DFT results

formula  space group  case  functional  remark  result
GaInSb2  P3m1, #156  (2+2) SL  SCAN  doubtful: it includes the strain energy of another functional's geometry  formation energy per atom -0.13 eV per atom
WSeTe  -  atomically thin sheet, double layer, 180° relative rotation, Te facing a hollow of the other layer  PBE+D3(BJ)  doubtful  ionisation energy 5.25 eV
SnS2  -  atomically thin sheet, bilayer, one layer rotated by 180°, S directly above S  LDA  -  electron affinity (EA) 5.52 eV
InGaSeS  Pm  1 + 1 superlattice  PET-OMAD-S (machine-learned potential)  -  bulk modulus B_0 30 GPa
SbBiSeTe2  -  atomically thin sheet, bilayer, 180° twist, Te on top of Se  PBEsol+D3  doubtful  electron affinity (EA) 4.44 eV
GaAlY2N4  P3m1, #156  (2+2) SL  PET-MAD-S 1.6 (machine-learned potential)  -  formation energy per atom -1.23 eV per atom
Cu3Ni2Co  P3m1, #156  -  MACE-MPA-0 (machine-learned potential)  -  formation energy per atom 0.03 eV per atom
WSSe  -  atomically thin sheet, bilayer, 180° twist, S on top of W  PBE+D3(BJ)  -  lattice parameter along the a axis 3.216 Å; average nearest-neighbor distance ⟨d_NN⟩ 2.454 Å; thickness between the outermost atoms 9.510 Å; vertical separation of the two layer centers 6.247 Å